Computed values

* Sb substitution for Si at the (111) TB in MnP-type NiSi, substituting for Si 1.6 Å from the boundary plane, one solute atom per 1.14 nm²: r2SCAN meta-GGA (remark: not checked against measurements) segregation energy from a substitutional site in bulk NiSi (negative if bound) -0.52 eV